r2SCAN+D3(BJ) predicts that TiPt3S3Se5 in Cm has a cell length a of 23.08 Å, a unit cell dimension b of 3.605 Å and a cell length c of 6.139 Å.
EAM (force field) gives the (010) Pd5Ag surface in Cmmm (17.6 Å thick film) a surface formation energy of 1.72 J m-2.
vdW-DF2 predicts that Bi substituting for Nb (BiNb) (site 1 of 2) in Hf2ZrNb2S10 in P3m1 (on 1 of 6 sublattice sites) (remark: doubtful: it includes the strain energy of another functional's geometry) has a ΔE_sub of 2.64 eV.
r2SCAN+D3(BJ)-ATM gives La substituting for Ba (LaBa) in Ba2Pt4Ga3Sb in C222 (on 1 of 6 sublattice sites) a ΔE_sub of -0.81 eV.
DFT-PBEsol predicts that SrAl2 in P6/mmm has a mean atomic volume of 25.6 Å³ per atom.
DFT (LDA) gives MgBeSn2P4 in I-4 (remark: doubtful: it includes the strain energy of another functional's geometry) an enthalpy of formation of -0.25 eV per atom.
DFT-PBEsol predicts that the (010) surface of CaMg2Rh in Pnma (3.9 Å film) has an average DOS within approximately ±0.2 eV of the Fermi level of 0.452 states/eV per atom.
DFT-r2SCAN gives the (101) Fe2IrAl3 surface in P4/mmm (11.0 Å thick film) (remark: doubtful) a magnetic moment per atom of 0.36 μ_B/atom.
r2SCAN+SOC predicts that Hf5C4N in I4/m has an average DOS within approximately ±0.2 eV of the Fermi level of 0.138 states/eV per atom.
DFT-PBEsol gives Co substituting for Ni (site 1 of 5) in MoMnNi14 in P4/mmm (1 in 28) a ΔE_sub of 0.10 eV.
DFT-r2SCAN predicts that the (110) Sr2CaBN3 surface in P4/mmm (7.8 Å thick film) has a calculated lowest direct bandgap of 1.365 eV.
DFT-HSE06 gives the (110) Nb5Pd4As4 surface in I4/m (7.4 Å thick film) a calculated VBM–CBM gap of 0.00 eV.